With PBEsol, we obtain for cubic RbIrPbH₆ (rubidium iridium lead hydride) (F-43m) a volumetric mass density of 6.89 g cm⁻³. Calculations on monoclinic NaZnNb₃O₉ (sodium zinc niobium oxide) (Cc) with r2SCAN yield a volumetric mass density of 5.05 g cm⁻³, a decomposition energy (negative if stable) of 38 meV atom⁻¹ and an E_coh of 6.03 eV per atom. With r2SCAN, we obtain for A15 Ta₃Ge a volumetric mass density of 15.00 g cm⁻³, an E_coh of 7.13 eV per atom and an electronic density of states at the Fermi level N(E_F) of 1.206 per eV per atom. When Ta3Ge (Fe3P type, I-4) is measured, the density is 14.83 g/cm³ (X-ray density, X-ray powder diffraction). With r2SCAN+rVV10, we obtain for tetragonal LiMnSb (lithium manganese antimonide) (P4/nmm) a volumetric mass density of 4.58 g cm⁻³, a decomposition energy (negative if stable) of -34 meV atom⁻¹ and an E_coh of 3.10 eV per atom. With r2SCAN+rVV10, we obtain for trigonal LiCaYN₂ (lithium calcium yttrium nitride) (P3m1) a volumetric mass density of 3.88 g cm⁻³, a decomposition energy (negative if stable) of 73 meV atom⁻¹ and an E_coh of 4.78 eV per atom. Calculations on TlF (P4/nmm) with r2SCAN+rVV10 yield a volumetric mass density of 9.12 g cm⁻³, a decomposition energy (negative if stable) of -237 meV atom⁻¹ and an E_coh of 3.51 eV per atom. Measurements on TlF (Pbcm) find a cohesive energy of 582 kJ/mol (heats of formation). Measurements on TlF (orthorhombic, Pbcm) find a density of 8.36 g/cm³. Calculations on rhombohedral InAl₃Se₄ (indium aluminum selenide) (R3m) with r2SCAN+rVV10 yield a volumetric mass density of 4.07 g cm⁻³, a decomposition energy (negative if stable) of 68 meV atom⁻¹ and an E_coh of 3.85 eV per atom. Calculations on Nb2Ru (P-3m1) with r2SCAN yield a volumetric mass density of 9.71 g cm⁻³, an E_coh of 6.52 eV per atom and an electronic density of states at the Fermi level N(E_F) of 0.656 per eV per atom. Calculations on tetragonal LaIrP (lanthanum iridium phosphide) (I4₁md) with r2SCAN yield a volumetric mass density of 9.71 g cm⁻³, a decomposition energy (negative if stable) of 36 meV atom⁻¹, an E_coh of 6.14 eV per atom and an electronic density of states at the Fermi level N(E_F) of 0.53 per eV per atom. Calculations on rhombohedral Bi₆MoO₁₂ (bismuth molybdenum oxide) (R-3) with r2SCAN yield a volumetric mass density of 8.75 g cm⁻³, a decomposition energy (negative if stable) of 31 meV atom⁻¹ and an E_coh of 4.29 eV per atom. Calculations on NiSeO4 (Cmcm) with r2SCAN+rVV10 yield a volumetric mass density of 4.91 g cm⁻³, a decomposition energy (negative if stable) of -53 meV atom⁻¹ and an E_coh of 4.10 eV per atom. As measured, it has a density of 4.808 g/cm³ (NiSO4 type, 298 K, X-ray density, X-ray powder diffraction). Calculations on orthorhombic AuPO₄ (Ibam) with vdW-DF3-opt2 yield a volumetric mass density of 6.46 g cm⁻³ and a decomposition energy (negative if stable) of 28 meV atom⁻¹.